1. RhLaSi₂(100) surface (P2₁/m), 8.8-Å-thick slab: HSEsol+SOC calculated band gap 0.00 eV [lab value: bulk RhLaSi2 (oC16 (CeNiSi2 type), Cmcm): band gap = 0 eV (a metal, no gap)]
2. L12 Pt3Sn (Pm-3m), Re substituting for Sn, 1 in 8: DFT (PBEsol) substitution energy 2.55 eV
3. Pd₈Si₂P (C2/m): BLYP calculated band gap 0.00 eV
4. NbRb₂Cl₆ (Fm3̄m), S incorporated on the Cl sublattice (S_Cl), substituted fraction x = 1/24: DFT (r2SCAN) lattice constant a 10.08 Å, mean distance from the doped site to its nearest neighbour 2.192 Å, change in volume per atom 0.439 %